{"compound": "Ga diffusion along the Σ11 (113)[1-10] symmetric tilt grain boundary in fcc Cu", "method": "PBEsol", "remark": "the same calculation in r2SCAN missed its lab check", "E(substitutional Ga) − E(most stable Ga state there) [eV]": 0.00, "E(Ga_Cu + V_Cu pair) − E(most stable Ga state there) [eV]": 0.97, "energy of the Ga interstitial/interstitialcy relative to the lowest-energy Ga configuration there [eV]": 2.12}